When Rb2PtSe2 (Immm) is calculated with HLE16, the computed band gap is 1.35 eV.

When InTaF6 (R-3m) is calculated with r²SCAN, the density is 5.026 g/cm³, the mean distance to the nearest neighbour is 2.033 Å and the lattice constant a is 7.703 Å.

Experimentally, SiC (cubic, F-43m) has a smallest direct gap of 6.0 eV (300 K). We ran HSE on 21R-SiC (R3m) and found that its computed smallest direct gap is 3.952 eV.

When HfTi3C2As2 (P3m1) is calculated with MACE-MPA-0 (machine-learned potential), the shear modulus (Hill average) is 92.26 GPa, the Young's modulus (Hill average) is 234.1 GPa, the elastic constant C11 is 273.3 GPa, the elastic constant C12 is 110.2 GPa, the elastic constant C13 is 121.1 GPa and the elastic constant C33 is 268.6 GPa.

When BaSrScNbO6 (Cm) (+1% biaxial strain in the (001) plane) is calculated with G0W0+BSE, the binding energy of the lowest direct exciton is 0.531 eV and the refractive index at 589 nm with excitons is 2.230.

When Ca2MgTe3 (P-3m1) is calculated with r²SCAN, the formation energy is -1.59 eV per atom.

We ran LDA on K2SCl6 (C2/m) and found that its computed smallest direct gap is 2.228 eV.

When LiInS2 (Pna21) is measured, the refractive index is 2.0319 (single crystal, at 10000 nm, least principal value, as-grown). When LiInS2 (I4/mcm) is calculated with GGA-PBEsol, the lowest optical phonon at the zone centre (negative if imaginary) is -153.4 cm⁻¹, the mean electronic relative permittivity is 6.794 and the long-wavelength refractive index (mean over directions) is 2.607.

When ordered MgSe1.5S0.5 (Pm) is calculated with r²SCAN (remark: doubtful: the cell and its end members may not have kept one structure), the energy of mixing from MgSe2 and MgS2 in the R-3m structure is 13.70 meV/atom.

We ran HSE on VRh (Pm-3m) (remark: doubtful: the cell is unstable against strain in DFT) and found that its shear modulus (Hill average) is 85.81 GPa, its Young's modulus (Hill average) is 222.9 GPa, its elastic constant C11 is 296.9 GPa, its elastic constant C12 is 128.1 GPa, its elastic constant C44 is 86.79 GPa and its Poisson's ratio (Hill average) is 0.298.

We ran HSE on FePt2Ni (P4/mmm) and found that its formation energy is -0.50 eV per atom.

When Hf2Mo (I4/mmm) is calculated with vdW-DF-cx (remark: doubtful: it includes the strain energy of another functional's geometry), the formation energy is 0.00 eV per atom.

We ran HSE06+D3(BJ) on GeAlSbSe (P3m1) and found that its computed band gap is 0.94 eV.

We ran r²SCAN on Ni3InN (Pm-3m) and found that its lowest optical phonon at the zone centre (negative if imaginary) is 122.2 cm⁻¹.

We ran PET-OMAD-S (machine-learned potential) on SnGe2Si5 (P-42m) and found that its volume is 22.2 Å³ per atom.

We ran HSE on InScAu2Si2 (P-6m2) and found that its lowest optical phonon at the zone centre (negative if imaginary) is 74.59 cm⁻¹.

We ran GW (G0W0@HSE06) on K2CaMgP2 (P-4m2) and found that its computed smallest direct gap is 2.643 eV.

When Cu2ZnPbTe4 (I-42m) is calculated with GGA-PBEsol, the density of states within about 0.2 eV of the Fermi level is 0.320 states/eV per atom, the shear modulus (Hill average) is 17.60 GPa, the Young's modulus (Hill average) is 47.29 GPa, the elastic constant C11 is 65.74 GPa, the elastic constant C12 is 42.38 GPa and the elastic constant C13 is 43.05 GPa.

When Na2MoF5 (P4/mmm) is calculated with LDA (remark: not the ground state; without LO-TO splitting), the highest zone-center phonon is 707 cm⁻¹.

When TaV2N (C2/m) is calculated with r²SCAN+rVV10, the density of states within about 0.2 eV of the Fermi level is 0.501 states/eV per atom and the mean Fermi velocity is 3.491 10⁵ m/s.

When In3GaAl2Sb6 (Pmm2) is calculated with SevenNet-0 (machine-learned potential), the formation energy is -0.14 eV per atom.

When ordered SnSe0.8Te0.2 (Immm) is calculated with SCAN+rVV10 (remark: doubtful: it includes the strain energy of another functional's geometry), the formation energy is -0.33 eV per atom.

We ran GGA-PBEsol on Au3Cu (I4/mmm) (-2.4% biaxial strain in the (100) plane) and found that its lowest optical phonon at the zone centre (negative if imaginary) is 89.13 cm⁻¹.

We ran AFQMC on In2BiSbS2 (Cm) and found that its cohesive energy is 3.202 eV/atom.